First-principles data

1. GaAlSb2 [P-4m2], Ba on Ga's site, an ordered alloy: DFT-HSE06 nearest-neighbour Ba–Sb distance, charge state 0 3.20 Å, Ba displacement from the ideal lattice site, charge state 0 1.11 Å, nearest-neighbour Ba–Sb distance, charge state -1 3.19 Å, Ba displacement from the ideal lattice site, charge state -1 1.28 Å